First-principles data

r²SCAN+rVV10 predicts that C26H6F10N2 in P-1 has a conduction-band effective mass of 7.30 m₀.

r²SCAN+U predicts that V5Sb(PO4)6 in No. 1 has a conduction-band effective mass of 29.00 m₀.

DFT (r2SCAN) predicts that TlNbWO6 in No. 74 has a conduction-band effective mass of 1.10 m₀.

DFT (r2SCAN) predicts that CaSnN2 in No. 33 has a conduction-band effective mass of 0.30 m₀.

r²SCAN+U predicts that RbFe(SO4)2 in No. 12 has a conduction-band effective mass of 31.00 m₀.

DFT (r2SCAN) predicts that Ba3NdRu2O9 in No. 176 has a conduction-band effective mass of 1.80 m₀.

r²SCAN+rVV10 gives C13H8ClNO3 in No. 2 a conduction-band effective mass of 12.00 m₀.

r²SCAN+rVV10 gives tungsten ditelluride (WTe2) in No. 187 a conduction-band effective mass of 0.51 m₀.

DFT (r2SCAN) gives Li2YSbS4 in Imma a conduction-band effective mass of 0.46 m₀.

DFT (r2SCAN) gives RbTlBeF4 in No. 11 a conduction-band effective mass of 1.10 m₀.

r²SCAN+U+rVV10 predicts that Ti(HPO3)2 in No. 147 has a conduction-band effective mass of 4.70 m₀.

r²SCAN+rVV10 gives CsTl2NbBr8 in P2/m a conduction-band effective mass of 2.20 m₀.

r²SCAN+rVV10 gives AgBSe2 in C2/m a conduction-band effective mass of 0.39 m₀.

DFT (r2SCAN) predicts that defect-spinel aluminum sulfide has a conduction-band effective mass of 0.40 m₀.

r²SCAN+U predicts that Cr2P5O15 in No. 13 has a conduction-band effective mass of 9.50 m₀.

DFT (r2SCAN) predicts that CeRhSi in Pnma has a conduction-band effective mass of 2.20 m₀.

DFT (r2SCAN) predicts that K5TaO5 in No. 15 has a conduction-band effective mass of 0.58 m₀.

DFT (r2SCAN) predicts that spinel MgIn2O4 in Fd-3m has a conduction-band effective mass of 0.28 m₀.

DFT (r2SCAN) gives Ra2PtH4 in No. 139 a conduction-band effective mass of 0.56 m₀.

DFT (r2SCAN) gives Ba2PrRuO6 in Fm-3m a conduction-band effective mass of 0.82 m₀.

DFT (r2SCAN) gives Li3Ir2H9 in P63/mmc a conduction-band effective mass of 0.86 m₀.

r²SCAN+rVV10 predicts that Mo3Se4S2 in No. 156 has a conduction-band effective mass of 0.62 m₀.

r²SCAN+rVV10 predicts that NbVS4 in No. 6 has a conduction-band effective mass of 4.70 m₀.

r²SCAN+rVV10 predicts that BaCaCdSb2 in No. 36 has a conduction-band effective mass of 0.31 m₀.

DFT (r2SCAN) gives Ag2BeSiSe4 in No. 82 a conduction-band effective mass of 0.18 m₀.

r²SCAN+U predicts that NiTaO4 in No. 109 has a conduction-band effective mass of 5.40 m₀.

DFT (r2SCAN) gives TlY(AsO4)2 in I-4m2 a conduction-band effective mass of 0.37 m₀.

r²SCAN+rVV10 gives Tl3DyBi2S6 in No. 12 a conduction-band effective mass of 0.28 m₀.

r²SCAN+rVV10 predicts that Cs2SrI4 in C2/m has a conduction-band effective mass of 0.59 m₀.

DFT (r2SCAN) gives SrY2F8 in No. 123 a conduction-band effective mass of 0.95 m₀.

DFT (r2SCAN) gives Na2TbWO4(PO4) in No. 73 a conduction-band effective mass of 3.40 m₀.

r²SCAN+rVV10 gives C20H16Cl6N4O4 in No. 2 a conduction-band effective mass of 3.20 m₀.